{"compound": "ordered Si2.5Sn0.5C2", "space_group": "No. 160", "system": "at 5 gigapascals", "method": "DFT (PBEsol)", "electronic density of states near the Fermi level (within about 0.2 eV) [states/eV per atom]": 0.245}
{"compound": "Pt3Ni3Al2", "space_group": "No. 47", "method": "PET-OMat-S (machine-learned potential)", "isotropic shear modulus μ (Hill approximation) [GPa]": 80.62, "aggregate Young's modulus Y (VRH) [GPa]": 213.1}